DFT results

rhombohedral Zn2InSbO6 (R3) / r2SCAN+rVV10 / calculated band gap Eg 1.95 eV
orthorhombic Ca2SnO4 (Pbam) / HSE06 / minimum direct CB1–CB2 splitting near the CBM (HSE06, up to 5 eV) 1.42 eV
NaPrO2 (I41/amd) / r2SCAN / bulk modulus B 90 GPa
CdZn3S4 (P-43m) / r2SCAN+rVV10 / cell volume per atom 20.7 Å3/atom
orthorhombic LiMoO2(AsO4) (Pna2_1) / r2SCAN / self-trapped hole level depth 2.06 eV / hole self-trapping energy 0.733 eV
orthorhombic YTa2N4 (Cmcm) / PBEsol / bulk modulus B 267 GPa
tetragonal AgMg2GaS4(110) (I-42m) / band alignment in G0W0 (on r2SCAN's bands) (remark: from the mean of two faces 0.3 eV apart) / G₀W₀ ionization energy (IE) of the lowest-energy facet 7.44 eV / electron affinity χ at the G_0W_0 level 3.68 eV
monoclinic Pr3UN4 (P2/c) / r2SCAN+rVV10 / modulus of rigidity (G) 95 GPa / E-modulus 237 GPa
tetragonal AgCd2InSe4 (I-42m) / HSE06 / formation enthalpy -0.66 eV atom⁻¹
diopside (CaMgSi2O6) (C2/c) / r2SCAN+U / ρ_calc 3.27 g/cm³ / energy above the convex hull of competing phases -16 meV atom⁻¹ [observed: density 3.3 g/cm³ (diopside, monoclinic)]
Mg23Zn8FeTe32 (P-42m) / r2SCAN+rVV10 / ρ_calc 4.25 g/cm³ / energy above the convex hull of competing phases 23 meV atom⁻¹ / atomisation energy per atom 3.05 eV atom⁻¹
triclinic MoAg40Au15 (P1) / r2SCAN / ρ_calc 12.55 g/cm³ / energy above the convex hull of competing phases 54 meV atom⁻¹ / atomisation energy per atom 3.07 eV atom⁻¹ / density of states at the Fermi level 0.27 per eV per atom